ωB97M-V//ωB97X-D3(BJ) gives the gas-phase dissociation BMe2(NiPr2)⁺ → BMe2 + NiPr2⁺ (rearranged) (remark: not checked against measurements) an E_diss at 0 K of 1.87 eV.
ωB97M-V//ωB97X-D3(BJ) gives the gas-phase dissociation MnCp(CO)2(NCMe)⁻ (in loosely held pieces) → MnCp(CO)(NCMe)⁻ (rearranged) + CO (NCMe: acetonitrile) (remark: not checked against measurements; the double hybrid and the other functionals disagree; the ion may have a lower form; a ground state's spin is unsure; spin-contaminated) an E_diss at 0 K of 1.17 eV.